First-principles data

- P adatom on Pt(100): transition-state theory on PBEsol with r2SCAN+rVV10's prefactor (remark: the same calculation in r2SCAN+rVV10 missed its lab check on barriers) hop frequency per pathway in the easiest direction at 25 °C 5.5e-12 s⁻¹, hop frequency per pathway in the easiest direction at 100 °C 3.6e-07 s⁻¹, hop frequency per pathway in the easiest direction at 250 °C 0.11 s⁻¹, hop frequency per pathway in the easiest direction at 400 °C 130 s⁻¹
- a single W adatom on Ta(110) with Cr in a quarter of its top layer: transition-state theory on r2SCAN+rVV10 with PBEsol's prefactor (remark: not checked against measurements; the added element's arrangement is assumed) hop frequency per pathway in the easiest direction at 25 °C 5e-17 s⁻¹, hop frequency per pathway in the easiest direction at 100 °C 2.8e-11 s⁻¹, hop frequency per pathway in the easiest direction at 250 °C 0.00010 s⁻¹, hop frequency per pathway in the easiest direction at 400 °C 0.44 s⁻¹
- Sb adatom on Pd(111): transition-state theory on PBEsol (remark: the same calculation in r2SCAN+rVV10 missed its lab check on barriers; only a scale, as the barrier is under 3 kT) hop frequency per pathway in the easiest direction at 400 °C 2e+11 s⁻¹
- single Ta adatom on 1.5% biaxially tensile-strained Cu(111): transition-state theory on r2SCAN+rVV10 (remark: not checked against measurements; the prefactor is assumed, and may be tenfold off; only a scale, as the barrier is under 3 kT) hop frequency per pathway in the easiest direction at 25 °C 1.8e+12 s⁻¹, hop frequency per pathway in the easiest direction at 100 °C 2.9e+12 s⁻¹, hop frequency per pathway in the easiest direction at 250 °C 5.4e+12 s⁻¹, hop frequency per pathway in the easiest direction at 400 °C 8.1e+12 s⁻¹
- a single Ag adatom on Au(111) under 3% of biaxial tension: transition-state theory on RPBE with r2SCAN+rVV10's prefactor (remark: not checked against measurements) hop frequency per pathway in the easiest direction at 25 °C 9.1e+10 s⁻¹
- a single Fe adatom on monolayer 1T-HfS2: transition-state theory on r2SCAN+rVV10 (remark: this method missed its lab check on barriers; may depend on the cell and k-mesh; assumes that the spin changes freely along the path) hop frequency per pathway in the easiest direction at 25 °C 1.1e-07 s⁻¹, hop frequency per pathway in the easiest direction at 100 °C 0.0010 s⁻¹, hop frequency per pathway in the easiest direction at 250 °C 34 s⁻¹, hop frequency per pathway in the easiest direction at 400 °C 11000 s⁻¹
- Ti adatom on Os(0001): transition-state theory on r2SCAN+rVV10 (remark: this method missed its lab check on barriers) hop frequency per pathway in the easiest direction at 25 °C 130000 s⁻¹, hop frequency per pathway in the easiest direction at 100 °C 4.2e+06 s⁻¹, hop frequency per pathway in the easiest direction at 250 °C 2.1e+08 s⁻¹, hop frequency per pathway in the easiest direction at 400 °C 1.8e+09 s⁻¹
- lone Sn adatom on the Ru(0001)-(1×1)-H surface with H at the fcc sites: transition-state theory on rev-vdW-DF2 with r2SCAN+rVV10's prefactor (remark: the same calculation in r2SCAN+rVV10 missed its lab check on barriers) hop frequency per pathway in the easiest direction at 25 °C 130 s⁻¹, hop frequency per pathway in the easiest direction at 100 °C 16000 s⁻¹, hop frequency per pathway in the easiest direction at 250 °C 4e+06 s⁻¹, hop frequency per pathway in the easiest direction at 400 °C 8.5e+07 s⁻¹
- single bismuth adatom supported on monolayer ZrS2 in the 1T phase: transition-state theory on HSE06//r2SCAN+rVV10 (remark: the same calculation in r2SCAN+rVV10 missed its lab check on barriers; the prefactor is assumed, and may be tenfold off) hop frequency per pathway in the easiest direction at 25 °C 1.9e+08 s⁻¹, hop frequency per pathway in the easiest direction at 100 °C 1.9e+09 s⁻¹, hop frequency per pathway in the easiest direction at 250 °C 2.9e+10 s⁻¹, hop frequency per pathway in the easiest direction at 400 °C 1.4e+11 s⁻¹
- F adatom on Mo(100): transition-state theory on RPBE with PBEsol's prefactor (remark: the same calculation in r2SCAN+rVV10 missed its lab check on barriers; the search for paths was incomplete; only a scale, as the barrier is under 3 kT) hop frequency per pathway in the easiest direction at 25 °C 8.3e+11 s⁻¹, hop frequency per pathway in the easiest direction at 100 °C 1.3e+12 s⁻¹, hop frequency per pathway in the easiest direction at 250 °C 2.1e+12 s⁻¹, hop frequency per pathway in the easiest direction at 400 °C 2.7e+12 s⁻¹
- Ir adatom on Zn(0001): transition-state theory on PBEsol (remark: the same calculation in r2SCAN+rVV10 missed its lab check on barriers; the adatom is metastable, as it's lower once it enters or rearranges the surface; the adatom is partly embedded, or the surface buckles under it; the prefactor is assumed, and may be tenfold off) hop frequency per pathway in the easiest direction at 25 °C 31 s⁻¹, hop frequency per pathway in the easiest direction at 100 °C 7200 s⁻¹, hop frequency per pathway in the easiest direction at 250 °C 3.9e+06 s⁻¹, hop frequency per pathway in the easiest direction at 400 °C 1.4e+08 s⁻¹
- a single Zn adatom on TiN(111), with a full layer of NH in the places of the next N: transition-state theory on RPBE with r2SCAN+rVV10's prefactor (remark: the same calculation in r2SCAN+rVV10 missed its lab check on barriers; an idealized termination; only a scale, as the barrier is under 3 kT) hop frequency per pathway in the easiest direction at 25 °C 6.6e+11 s⁻¹, hop frequency per pathway in the easiest direction at 100 °C 6.6e+11 s⁻¹, hop frequency per pathway in the easiest direction at 250 °C 6.6e+11 s⁻¹, hop frequency per pathway in the easiest direction at 400 °C 6.6e+11 s⁻¹
- Rh adatom on Ag(100): transition-state theory on r2SCAN+rVV10 (remark: this method missed its lab check on barriers) hop frequency per pathway in the easiest direction at 25 °C 0.0025 s⁻¹, hop frequency per pathway in the easiest direction at 100 °C 2.7 s⁻¹, hop frequency per pathway in the easiest direction at 250 °C 7800 s⁻¹, hop frequency per pathway in the easiest direction at 400 °C 650000 s⁻¹
- Cu adatom on Al(111): transition-state theory on PBEsol with r2SCAN+rVV10's prefactor (remark: the same calculation in r2SCAN+rVV10 missed its lab check on barriers; only a scale, as the barrier is under 3 kT) hop frequency per pathway in the easiest direction at 25 °C 9.6e+11 s⁻¹, hop frequency per pathway in the easiest direction at 100 °C 1.2e+12 s⁻¹, hop frequency per pathway in the easiest direction at 250 °C 1.5e+12 s⁻¹, hop frequency per pathway in the easiest direction at 400 °C 1.7e+12 s⁻¹
- Cu₁ on 3% biaxially strained (tensile) monolayer WS2: transition-state theory on PBEsol with r2SCAN+rVV10's prefactor (remark: the same calculation in r2SCAN+rVV10 missed its lab check on barriers) hop frequency per pathway in the easiest direction at 25 °C 4.5e+07 s⁻¹, hop frequency per pathway in the easiest direction at 100 °C 4.6e+08 s⁻¹, hop frequency per pathway in the easiest direction at 250 °C 6.6e+09 s⁻¹, hop frequency per pathway in the easiest direction at 400 °C 2.9e+10 s⁻¹
- a single Mg adatom on bare AlN(10-10): transition-state theory on PBEsol with r2SCAN+rVV10's prefactor (remark: the same calculation in r2SCAN+rVV10 missed its lab check on barriers) hop frequency per pathway in the easiest direction at 25 °C 3.4e+10 s⁻¹, hop frequency per pathway in the easiest direction at 100 °C 8.7e+10 s⁻¹
- Ni adatom on Nb(110): transition-state theory on PBEsol with r2SCAN+rVV10's prefactor (remark: the same calculation in r2SCAN+rVV10 missed its lab check on barriers) hop frequency per pathway in the easiest direction at 25 °C 170000 s⁻¹, hop frequency per pathway in the easiest direction at 100 °C 4.4e+06 s⁻¹, hop frequency per pathway in the easiest direction at 250 °C 1.7e+08 s⁻¹, hop frequency per pathway in the easiest direction at 400 °C 1.3e+09 s⁻¹
- C adatom on W(100): transition-state theory on r2SCAN+rVV10 (remark: this method missed its lab check on barriers; the slab's magnetism may be an artefact) hop frequency per pathway in the easiest direction at 25 °C 4.8e-19 s⁻¹
- Ru₁ on 1.5% biaxially strained (tensile) monolayer WSe2: transition-state theory on rev-vdW-DF2 with r2SCAN+rVV10's prefactor (remark: the same calculation in r2SCAN+rVV10 missed its lab check on barriers) hop frequency per pathway in the easiest direction at 25 °C 9e-06 s⁻¹, hop frequency per pathway in the easiest direction at 100 °C 0.042 s⁻¹, hop frequency per pathway in the easiest direction at 250 °C 650 s⁻¹, hop frequency per pathway in the easiest direction at 400 °C 140000 s⁻¹
- Si adatom on Hf(0001): transition-state theory on RPBE with PBEsol's prefactor (remark: the same calculation in r2SCAN+rVV10 missed its lab check on barriers; the slab's magnetism may be an artefact) hop frequency per pathway in the easiest direction at 25 °C 2.2e+08 s⁻¹, hop frequency per pathway in the easiest direction at 100 °C 1.6e+09 s⁻¹, hop frequency per pathway in the easiest direction at 250 °C 1.6e+10 s⁻¹, hop frequency per pathway in the easiest direction at 400 °C 5.7e+10 s⁻¹
- a single W adatom on Rh(111) under 1.5% of biaxial tension: transition-state theory on PBEsol (remark: not checked against measurements) hop frequency per pathway in the easiest direction at 25 °C 31000 s⁻¹, hop frequency per pathway in the easiest direction at 100 °C 1.2e+06 s⁻¹, hop frequency per pathway in the easiest direction at 250 °C 8.1e+07 s⁻¹, hop frequency per pathway in the easiest direction at 400 °C 8.3e+08 s⁻¹
- Mn adatom on Re(0001): transition-state theory on r2SCAN+rVV10 (remark: this method missed its lab check on barriers) hop frequency per pathway in the easiest direction at 25 °C 2.4e+10 s⁻¹, hop frequency per pathway in the easiest direction at 100 °C 5.7e+10 s⁻¹
- lone Na adatom on the bare (001) facet of tetragonal W2N (isotypic with β-Mo2N): transition-state theory on rev-vdW-DF2 (remark: the same calculation in r2SCAN+rVV10 missed its lab check on barriers; the surface is metastable, as it has a lower form) hop frequency per pathway in the easiest direction at 25 °C 9.9e+09 s⁻¹, hop frequency per pathway in the easiest direction at 100 °C 2.9e+10 s⁻¹, hop frequency per pathway in the easiest direction at 250 °C 1e+11 s⁻¹
- single Na adatom on monolayer MoSe2: transition-state theory on PBEsol with r2SCAN+rVV10's prefactor (remark: the same calculation in r2SCAN+rVV10 missed its lab check on barriers; only a scale, as the barrier is under 3 kT) hop frequency per pathway in the easiest direction at 25 °C 1.6e+11 s⁻¹, hop frequency per pathway in the easiest direction at 100 °C 2.9e+11 s⁻¹, hop frequency per pathway in the easiest direction at 250 °C 5.4e+11 s⁻¹, hop frequency per pathway in the easiest direction at 400 °C 7.6e+11 s⁻¹